Calculated properties

Formula & Space group & Case & Theory & Distance from the Mo atom to its nearest neighbour, Si (charge 0) [Å] & Displacement of the Mo atom from the lattice site (charge 0) [Å] \\
\hline
GeSi3 & P-4m2 & substitutional Mo impurity at the Ge site (Mo_Ge), ordered alloy & DD-RSH-CAM & 2.43 & 0.06 \\